Computed values

LaB₂C in No. 166, (112̄3) facet by PBEsol -> surface energy per unit area 1.42 J m-2
Ca₃Si₂Se₆ in No. 12 by r²SCAN -> volume 27.9 Å3/atom
RePt2 in P-3m1 by r2SCAN+rVV10 -> volume 14.8 Å3/atom
RbMgBO₃ in No. 14 by r²SCAN -> net spin moment 0.00 μB per atom
LaAu₃O₆ (lanthanum gold oxide) in No. 15 by r²SCAN -> computed bandgap 1.39 eV
AgAlTe2 in I-42d, (110) surface by r2SCAN+rVV10 -> surface energy per unit area 0.43 J m-2
Sr₂ZnSi (strontium zinc silicide) in No. 11 by r²SCAN -> enthalpy of formation -0.39 eV/atom
monoclinic yttrium borate by r²SCAN -> computed bandgap 5.98 eV
Sc₂GaTe (scandium gallium telluride) in No. 11 by r²SCAN -> rigidity modulus 46 GPa, Young's modulus E 115 GPa
LaBi12Sc11O36 in P1 by r²SCAN -> enthalpy of formation -2.53 eV/atom
B₅C₆N₅ in No. 9 by DD-RSH-CAM -> computed minimum direct energy gap less the fundamental gap with the dielectric-dependent range-separated hybrid DD-RSH-CAM 0.00 eV
Ba4Zr4Al14Te in P-3m1 by r²SCAN -> elongation of the equilibrium crystal shape 1, equilibrium morphology flatness 4.99, area fraction of the dominant facet family in the Wulff shape 73 %, average surface energy of the equilibrium crystal shape 0.37 J m-2, 5 nm particle formation energy -0.396 eV/atom, sphericity of the Wulff shape 0.61
ZnPtTeO₆ in No. 149 by r²SCAN -> r2SCAN electronic dielectric constant 5.25
Si₄O₈Se in No. 1 by r²SCAN -> net spin moment 0.00 μB per atom
Ag16Cd7Mn2Sn7Te24S6I2 in Cm by r2SCAN+rVV10 -> volumetric mass density 5.79 g/cc, decomposition energy ΔEd (compound minus competing phases) 67 meV/atom, cohesive energy of the solid 2.97 eV/atom
Ba2Y2O5 in Pnma by r²SCAN -> volume 18.6 Å3/atom
VReFeSi (vanadium rhenium iron silicide) in No. 216, (110) facet, no spin by r²SCAN -> surface energy per unit area 2.97 J m-2
RuOs₃ intermetallic in No. 194 by r²SCAN -> volumetric mass density 20.10 g/cc, decomposition energy ΔEd (compound minus competing phases) 0 meV/atom, cohesive energy of the solid 7.61 eV/atom, electronic density of states at the Fermi level N(EF) 0.61 per eV per atom
TiTaS in P4/nmm by r²SCAN -> volumetric mass density 8.38 g/cc, decomposition energy ΔEd (compound minus competing phases) 73 meV/atom, cohesive energy of the solid 6.23 eV/atom, electronic density of states at the Fermi level N(EF) 0.41 per eV per atom
Ni9Cu3O in P-31m, (0001) surface by r²SCAN -> surface energy per unit area 1.66 J m-2
praseodymium aluminate (PrAlO₃) in No. 57 by r²SCAN -> enthalpy of formation -3.36 eV/atom
K2VSbSe2S3 in Pm by r2SCAN+rVV10 -> enthalpy of formation -0.99 eV/atom
Be3AlN3 in P63/mmc, neutral N vacancy, N-rich by r²SCAN -> energy of formation 6.41 eV
MgBe₂F₆ (magnesium beryllium fluoride) in No. 15 by r²SCAN -> K0 12 GPa